DFT results

lammerite (Cu3(AsO4)2) (P21/c), neutral O vacancy, site 4e at 0.04 0.18 0.41, O-rich by r2SCAN -> defect formation enthalpy ΔH_f 1.97 eV
Tl2SeO3 (C2/m) by r²SCAN+rVV10 -> atomic volume 20.2 Å^3/atom
orthorhombic Mn3Si (Pmmn, No. 59), (001)-oriented surface, outermost layer Mn, subsurface Si by r2SCAN -> local moment on the manganese atoms nearest the surface 3.74 μ_B
orthorhombic Ba2SiO4, (100)-oriented surface, outermost layer Ba, subsurface 3 O, Si and BaO, from the bulk band edges by HSE06 -> ionization energy 6.04 eV